Calculations on an H atom (neighbours Zn at 1.69 Å (which has 3 O), In at 2.21 Å (5 O); nearest O at 2.69 and 2.71 Å) at an O vacancy holding one H (charge 0; as H on metal; the missing O was bonded to 1 In, 1 Ga and 1 Zn; nearest metals Zn at 1.8 Å, In at 2.4 Å, Ga at 2.8 Å, In at 3.2 Å and Zn at 3.4 Å) in low-density a-InGaZnO4 (ρ = 5.53 g/cm³) with LAK on r²SCAN geometries (remark: not checked against measurements; a learned potential made the glass; it may ionize in a larger cell; this form is never the stable one in HSE06) yield an A_iso(¹H) of 31.5 MHz, a ¹H hyperfine interaction along the principal axis of weakest coupling of 29.7 MHz, a principal hyperfine parameter A_ii of ¹H (second largest in magnitude) of 30.2 MHz and a ¹H hyperfine interaction along the principal axis of strongest coupling of 34.7 MHz.